According to r2SCAN+rVV10, H2S adsorbed on Ru(0001)-(2×2)-O with 0.25 ML O in hcp hollows (undissociated, 0.99 molecules/nm²) has a Bader net charge on the adsorbed molecule or its fragments of 0.14 e and a work function change upon adsorption of -0.57 eV.